When V_Si near the interface of SiO₂ on polar 4H-SiC surfaces (interface model 3) (5.8 Å inside 4H-SiC from interface 1, where its Si face (0001) meets SiO₂, site bonded to 4 C) is calculated with r2SCAN (remark: one site in one model; a metastable level in HSE06; the defect moves or rebonds away from this site; includes a wider rearrangement of the stack; the same calculation in HSE06 missed its lab check), the thermodynamic transition level ε(+1/-1) relative to the 4H-SiC valence band maximum is 1.55 eV.